Computed values

Within PBE, GaAlN2 [P3m1] is found to have an electron effective mass of 0.23 m0.
Within PBEsol, Rb2TaNbO6 [Fm-3m] is found to have an electron effective mass of 0.38 m0.